HSE gives Sn on Hf's site in HfSiO4 (space group I41/amd) (net spin 0 μB at charge 0 and 1 μB at charge -1) (remark: one charge is never the lowest (negative U); such values missed their lab check) an emission linewidth at 0 K for hole capture by the -1 charge state of 0.65 eV.
LAK ΔSCF on r2SCAN geometries predicts that a Hf atom (bonded to 3 O at 2.03 to 2.10 Å, 2 W at 3.12 to 3.29 Å and 1 Hf at 3.39 Å; 2.3 Å from the defect's centre; 2.1 Å into the orthorhombic Hf0.5Zr0.5O2 from the electrode's outer plane that the polarization points towards) at an O vacancy (4.1 Å into the orthorhombic Hf0.5Zr0.5O2 from the electrode's outer plane that the polarization points towards) in a stack of slab of orthorhombic Hf0.5Zr0.5O2 between the (001) faces of two tungsten electrodes (remark: atoms' shifts narrowly missed their lab check; one small model of the interface; the frozen core made Hf's shifts 21% too large in test molecules) has a defect-induced shift in the Hf 4f binding energy of the same atom of -0.39 eV.
rev-vdW-DF2//r2SCAN+rVV10 predicts that adsorbed trisilylamine on the clean AlN(10-10) surface (molecular adsorption, coverage 1.08 nm⁻²) (remark: not checked against measurements; at best metastable, as a reacted form is lower in r2SCAN+rVV10) has an adsorbate binding energy Eb (more negative = stronger binding) of -1.14 eV.
r2SCAN on HSE06 geometries predicts that a Mn dopant on a Ga site adjacent to a Sn dopant on a Ga site (Mn_Ga–Sn_Ga) in GaN (charge 0, spin 5/2, about C1 symmetry, nucleus: Ga with 4 N at 1.91 to 1.96 Å, 3.19 Å from the atom with the most spin) (remark: the isotropic part lacks core polarization; in a test radical the isotropic part was over 25% off the all-electron value) has a ⁶⁹Ga isotropic hyperfine coupling of 10.5 MHz and a dipolar hyperfine coupling T(⁶⁹Ga) (A∥ = A_iso + 2T) of 0.61 MHz.
harmonic transition-state theory on rev-vdW-DF2 predicts that the reaction CH3N(CH3)CH2CHN(CH3)CH3* → CH3N(CH3)CH2CH* + N(CH3)2* on Al-terminated NiAl(100) (remark: this method missed its lab check on barriers) has a log10 of the forward rate coefficient in s⁻¹ at 200 °C of 6.4, a log10 of the forward rate coefficient in s⁻¹ at 300 °C of 7.8, a log10 of the forward rate coefficient in s⁻¹ at 400 °C of 8.7 and a log10 of the backward rate constant in site⁻¹ s⁻¹ at 300 °C and unit coverages of -6.1.
HSE gives Tc on Si's site in beta-Si3N4 (space group P63/m) (net spin 1 μB at charge +2 and 2 μB at charge +1) a (+2/+1) double donor level above the valence band of 0.24 eV and a (+2/+1) double donor level below the conduction band of 5.53 eV.
r²SCAN gives an O atom (bonded to 3 Ga; 2.92 Å from the defect) at an O vacancy with one H 2.1 Å away (charge -1; as H on metal; the missing O was bonded to 3 Ga; the metals nearest to the vacant site are Ga at 1.5 Å, Ga at 1.7 Å, Ga at 2.5 Å, Ga at 3.5 Å and Zn at 3.5 Å) in amorphous Ga-Zn oxide (Ga:Zn = 5:1) (remark: such values missed their lab check; a learned potential made the glass; metals trap two of the electrons) a C_Q(¹⁷O) of 6.19 MHz and a ηQ of 0.32.
binary-encounter-Bethe (BEB) theory on G0W0 levels//ωB97X-D3(BJ) predicts that gaseous InCl2(OSiH3) (name: dichloro(siloxo)indium) (remark: not checked against measurements) has an electron kinetic energy at the ionisation cross-section peak (E_peak) of 74 eV.
RPBE on r2SCAN geometries gives In on Ru's site in amorphous Ru72B28 (mean over sites) (remark: not checked against measurements; a learned potential made the glass; only 1 site gave a value; sites were chosen for an easy hop of the host's atom) a migration barrier into a neighboring Ru vacancy of 0.30 eV.
HSE06 on r2SCAN geometries gives an O atom (bonded to 3 Ga; 2.83 Å from the defect) at an O vacancy holding one H (charge +1; as H on metal; the missing O was bonded to 3 Ga; nearest metals Ga at 1.8 Å, Ga at 2.2 Å, Ga at 2.3 Å, Ga at 3.1 Å and Ga at 3.6 Å) in amorphous Ga2O3 (remark: such values missed their lab check; a learned potential made the glass) a C_Q(¹⁷O) of 5.41 MHz.
PBE0-D3(BJ)//ωB97X-D3(BJ) predicts that the insertion reaction YCl3 + SiF2 → Y(SiClF2)Cl2 in the gas phase (remark: the same calculation in ωB97M-V missed its lab check on activation energies) has an enthalpy of the singlet transition state relative to the separated reactants at 298 K of -33.4 kJ/mol.
LAK on r2SCAN geometries gives an In atom (bonded to 5 O; 3.66 Å from the defect) at interstitial H (charge +1; as a hydroxyl; nearest metals Zn at 2.4 Å, In at 2.7 Å, In at 2.7 Å, Zn at 2.9 Å and Zn at 3.0 Å) in amorphous mixed oxide of indium, gallium and zinc in the atomic proportions 2:1:3 (remark: such values missed their lab check, which had only other elements; a learned potential made the glass; the sign means little, as η is near 1) a ¹¹⁵In C_Q of 118 MHz.
r²SCAN predicts that an added Cl atom in NiSi (space group No. 62) (on a Si site, having kicked out the Si atom) (remark: another form has nearly the same energy) has a displacement of the Cl atom from the nearest ideal Si lattice site of 0.45 Å.
GGA-PBEsol gives ZrO2:(Sr,Nb) in the polar Pca2₁ phase, on 6.25% and 12.5% of cation sites respectively (zero stress, one Zr26Nb4Sr2O64 special quasirandom structure (SQS)) (remark: not checked against measurements) a direction-averaged optical permittivity of 5.63.
DD-RSH-CAM predicts that interstitial Si in zinc-blende CdTe (space group F-43m) (remark: a charge may not be stable; a lower state may be missing; the guest may have taken a host atom's site; spin-orbit coupling matters here, and is left out; this method missed its lab check) has a (+4/+2) transition level above the valence band of 0.24 eV and a (+4/+2) transition level below the conduction band of 1.73 eV.
r²SCAN predicts that an O atom (bonded to 2 Ga and 1 Zn; to 3 Ga without the defect; 3.90 Å from the defect) at interstitial H (charge +1; as a hydroxyl; nearest metals Zn at 2.5 Å, Ga at 2.6 Å, In at 2.6 Å, Ga at 2.8 Å and Ga at 2.8 Å) in amorphous mixed oxide of indium, gallium and zinc in the atomic proportions 1:4:1 (remark: not checked against measurements; a learned potential made the glass; includes a lasting rearrangement of the glass; without the cell's charged background, about 0.2 eV higher per unit of positive charge; with the core hole its sign may differ) has an O 1s binding energy shift without final-state effects, relative to the O average in the defect-free film of 0.89 eV and an initial-state contribution to the O 1s binding energy shift, referenced to the same atom with no defect present of 0.55 eV.
r²SCAN gives MoSi2 (space group No. 180) (C40 structure, (0001)[-12-10] shear, all other stress components relaxed) (remark: treated as a metal, though r2SCAN gives it a small gap) a shear-induced dilatation at 1.4% shear strain of 0.0 %, a shear-induced dilatation at 3.5% shear strain of 0.1 %, a shear-induced dilatation at 7% shear strain of 0.2 %, a shear-induced dilatation at 10.5% shear strain of 0.4 %, a shear-induced dilatation at 14% shear strain of 0.7 % and a shear-induced dilatation at 17.5% shear strain of 1.2 %.
harmonic transition-state theory on r2SCAN+rVV10//rev-vdW-DF2 predicts that the reaction RhCl(PF3)2* → RhCl(PF3)* + PF3* on Rh(211) precovered with 11.2 B per nm² (1.78 nm² cell) (remark: the same calculation in rev-vdW-DF2 missed its lab check on clean surfaces' barriers; the surface itself rearranges; a bond is so stretched that an adsorbate may be little more than its pieces; it may split as it lands; the slab's lower magnetic state isn't used; may be too fast, as any rise to the separated fragments isn't counted) has a log10 of the forward rate coefficient in s⁻¹ at 200 °C of 11.1, a log10 of the forward rate coefficient in s⁻¹ at 300 °C of 11.3 and a log10 of the forward rate coefficient in s⁻¹ at 400 °C of 11.5.
HSE06//r2SCAN+rVV10 gives restructured amorphous Al2O3 bearing OH groups, of which 3.6 per nm² have been replaced with chlorine (1.11 nm² slab cell) (remark: a rebuilt layer, which a real surface needn't reach; one patch of a glass that a learned potential made) a vacuum potential energy step change from the unmodified surface, relative to the deep-slab potential of 2.57 eV.
r2SCAN+rVV10 predicts that a capacitor stack at 0 V (film: wurtzite Al0.67Sc0.33N (0001), both electrodes: Co (0001)) (8 cation planes thick, ordered alloy with zigzag chains of the rarer cation, hcp Co strained to fit the film, abrupt single-domain model, planes counted from the interface that the polarization points away from) (remark: not checked against measurements; an electrode reconstructed) has a local density of states at the Fermi energy in cation plane 1 of 0.022 per eV per cation, a local density of states at the Fermi energy in cation plane 2 of 0.0034 per eV per cation, a local density of states at the Fermi energy in cation plane 3 of 0.00040 per eV per cation, a local density of states at the Fermi energy in cation plane 4 of 9e-05 per eV per cation, a local density of states at the Fermi energy in cation plane 5 of 0.00021 per eV per cation and a local density of states at the Fermi energy in cation plane 6 of 0.00090 per eV per cation.
DD-r2SCAN predicts that S on C's site next to Ti on Si's site in 4H-SiC (space group P63mc) (in its lowest form at each charge) (remark: not checked against measurements) has an Ω_rel at q = 0 of 15.7 Å³, a dE_f/dε for biaxial strain in the (001) plane, tension positive, q = 0 of -517 meV/% and a slope of defect formation energy vs. axial tensile strain, uniaxial stress in the [100] direction, q = 0 of -206 meV/%.
CCSD(T)//ωB97X-D3(BJ) predicts that the gas-phase ion-pair formation e⁻ + SiI(NMe2)2 → SiI(NMe2)⁻ + NMe2⁺ (rearranged) + e⁻ (remark: not checked against measurements) has a thermodynamic threshold energy at 0 K of 7.09 eV.
ωB97X-D3(BJ) predicts that the gas-phase reaction MoO2Br2 + Si(NH2)(OSiH3)3 → MoO(OSi(OSiH3)3)(NH2)Br2 (second reactant: a molecular model of an amino group on oxide; surface modeled: silicon oxynitride) has a Hirshfeld charge q_Mo in reactant 1 of 0.83 e, a r(Si-N) for the reacting bond of reactant 2 of 1.70 Å, a MBO of the reacting Si–N bond in reactant 2 of 1.31 and a Hirshfeld stockholder charge on the Si atom where the second reactant reacts of 0.58 e.
binary-encounter-Bethe (BEB) theory on G0W0 levels//ωB97X-D3(BJ) gives gaseous RhCp(vtms)(CO) (name: carbonyl(cyclopentadienyl)(vinyltrimethylsilane)rhodium) (remark: not checked against measurements) a total electron impact ionisation cross-section at 8 eV of 0.133 Å², a total electron impact ionisation cross-section at 10 eV of 1.13 Å², a total electron impact ionisation cross-section at 12 eV of 3.20 Å², a total electron impact ionisation cross-section at 15 eV of 7.47 Å², a total electron impact ionisation cross-section at 20 eV of 16.4 Å² and a total electron impact ionisation cross-section at 30 eV of 29.0 Å².